[r2SCAN] trigonal Te, (0001)-oriented surface, 4.0 Å slab: work function = 4.26 eV; vs expt.: Te (P3121): work function = 4.98 eV
[r2SCAN] tetragonal ZrO2, hafnium substitutional on zirconium, 1/8 substitution (remark: doubtful): average nearest-neighbor distance at the 4-coordinate dopant site = 2.051 angstrom